formula	case	method	result
β-Si3N4(0001) with 6.0 NH2 and 6.0 NH per nm², then modified (NH2 replaced by Br: 0.7 per nm²)	recoil ejection of Br from the surface, 1.50 nm² slab at 0 K, Br launched at 6.064 eV along the outward normal from 0.28 Å below the top atom, 1 bond to substrate Si, single run	r²SCAN molecular dynamics	force pulling the Br atom back toward the surface at 14.8 fs 1.79 eV/Å; force pulling the Br atom back toward the surface at 28.3 fs 1.64 eV/Å; force pulling the Br atom back toward the surface at 44.8 fs 1.20 eV/Å; force pulling the Br atom back toward the surface at 61.3 fs 0.79 eV/Å; force pulling the Br atom back toward the surface at 79.3 fs 0.56 eV/Å
clean Ge(100)-p(2×2) buckled-dimer surface after addition of 0.8 HBr per nm²	recoil ejection of Br from the surface, single trajectory, topmost Br bonded to 1 surface Ge atom and given 3.839 eV of kinetic energy along the outward normal, 1.28 nm² supercell, T = 0 K	r²SCAN molecular dynamics	force pulling the Br atom back toward the surface at 18.39 fs 1.87 eV/Å; force pulling the Br atom back toward the surface at 38.19 fs 1.67 eV/Å; force pulling the Br atom back toward the surface at 60.19 fs 1.33 eV/Å; force pulling the Br atom back toward the surface at 90.99 fs 0.95 eV/Å; force pulling the Br atom back toward the surface at 126.19 fs 0.39 eV/Å